ZnAlSiN3 (P21, #4) / HSE / mean distance from the Zn site to its 5 nearest neighbours: 2.238 Å